{"compound": "Mo(110) (clean surface)", "system": "triethylaluminium adsorbed on a full inhibitor layer of butanethiol (bound by BuSH → C4H9S* + ½ H2; 5.9 per nm²), 10 Pa gas pressure, 1.54 nm² cell", "method": "transition-state theory on optB88-vdW//r2SCAN+rVV10", "remark": "not checked against measurements; with estimated vibrations", "log10 θeq of the intact molecule at 250 °C, neglecting reactions": -7.3}
{"compound": "a-Si2N2O with NH2, OH and NH surface densities of 1.7, 3.4 and 3.4 nm⁻²", "system": "SiHCl3 adsorbed, 10 Pa gas pressure, 1.18 nm² cell", "method": "transition-state theory on r2SCAN+rVV10", "remark": "not checked against measurements; includes a surface proton's move; one patch of a glass that a learned potential made; the slab has a lower form", "log10 θeq of the intact molecule at 250 °C, neglecting reactions": -9.8}
{"compound": "amorphous SiO2 with 4.1 OH/nm²", "system": "RuO4 adsorbed on a full inhibitor layer of 1,3-dimethylimidazol-2-ylidene (bound by IMe + H* → C5H9N2*; 0.7 per nm²), 10 Pa gas pressure, 1.45 nm² cell", "method": "transition-state theory on HSE06-D3(BJ)//r2SCAN+rVV10", "remark": "not checked against measurements; one patch of a glass that a learned potential made; the slab has a lower form; with estimated vibrations", "log10 θeq of the intact molecule at 250 °C, neglecting reactions": -6.3}
{"compound": "amorphous TiO2 with 4.1 OH per nm²", "system": "HfCl4 adsorbed on a full inhibitor layer of ethanol (bound by EtOH + OH* → C2H5O* + H2O; 4.1 per nm²), less one molecule per cell,, 1.46 nm² cell, gas at 10 Pa", "method": "transition-state theory on optB88-vdW//r2SCAN+rVV10", "remark": "not checked against measurements; one patch of a glass that a learned potential made; with estimated vibrations", "log10 θeq of the intact molecule at 250 °C, neglecting reactions": 0.0}